amorphous In-Zn oxide (In:Zn = 2:1), O atom (neighbours Zn at 2.10 Å (which has 4 O), In at 2.13 Å (5 O), In at 2.15 Å (6 O), In at 2.21 Å (6 O)), defect-free, quenched sample 2, 1 eV broadening, energy scale calibrated to ZnO's measured peak
functional: LAK with a full core hole on r2SCAN geometries
remark: not checked against measurements; a learned potential made the glass
O K-edge XAS peak cross-section (1st of 4 peaks): 0.94 Mb
cross section at the 2nd of 4 maxima in the O K-edge NEXAFS: 0.62 Mb
σ_abs at the 3rd of 4 O K-edge peaks: 0.70 Mb
σ_abs at the 4th of 4 O K-edge maxima: 0.33 Mb